First-principles data

At the r²SCAN ΔSCF on r²SCAN+rVV10 geometries level, an Al atom (bonded to Cl, and to O of the surface) of intact adsorbed AlCl on hydroxyl-terminated α-Al2O3(0001) at a bridging OH coverage of 15.3 nm⁻² (0.73 nm⁻² coverage) (remark: its lab check passed, but had no case like this; partly dissociated, with a bond stretched by over 18%) shows an Al 2p3/2 core-level shift with respect to the substrate line of -0.01 eV, an initial-state part of BE(Al 2p3/2) − BE(substrate Al 2p3/2) of -0.13 eV and a final-state contribution to the Al 2p3/2 core-level shift relative to the substrate peak of 0.12 eV.